Computed values

When Sn$_{2}$HgS$_{3}$ (I4/mmm) is calculated with PBEsol, the compression modulus is 65 GPa.
When Pd3Sb2 (Ibam) is calculated with HSEsol, the calculated bandgap energy is 0.00 eV.
When a (100)-oriented Ag$_{8}$Al surface (I4/mmm) (17.1 Å film) is calculated with HISS (remark: doubtful: it includes the strain energy of another functional's geometry), the γ$_{surf}$ is 0.96 J/m².
We ran r2SCAN on a (100)-oriented RhCu$_{5}$ surface (Cmmm) (3.7 Å film) (remark: doubtful) and found that its mean density of states in a window of roughly ±0.2 eV centred on E$_{F}$ is 0.581 states/eV per atom.
When a (110)-oriented TbPo surface (Fm$\bar{3}$m) (9.0 Å film) is calculated with HSE06 (remark: doubtful), the mean density of states in a window of roughly ±0.2 eV centred on E$_{F}$ is 0.594 states/eV per atom.
When Te replacing Se (Te$_\text{Se}$) (3-fold site) in As$_{2}$SSe$_{2}$ (C2/m) (1 in 12) is calculated with LDA (remark: doubtful: it includes the strain energy of another functional's geometry), the substitution energy is 0.29 eV.
We ran r2SCAN on a (11$\bar{2}$0)-oriented ordered AlAs$_{0.25}$Sb$_{0.75}$ surface (P3m1) (10.6 Å film) and found that its conduction band minimum below the vacuum level is 3.81 eV.
When a neutral Ta vacancy (V$_\text{Ta}$) in Cs$_{2}$TaBr$_{6}$ (Fm$\bar{3}$m) (36-atom cell, from the pure elements) is calculated with PBEsol, the E$_{f}$ is 3.53 eV.